Calculated properties

When AgMgCrF6 (P-31c) (T = 600 K) is calculated with r²SCAN+U, the 50% thermal conductivity accumulation frequency is 57 cm⁻¹ and the 90% thermal conductivity accumulation frequency is 296 cm⁻¹.
When ordered BeGe0.5Si0.5As2 (I-4) (T = 600 K) is calculated with DFT (r2SCAN), the 50% thermal conductivity accumulation frequency is 63 cm⁻¹ and the 90% thermal conductivity accumulation frequency is 136 cm⁻¹.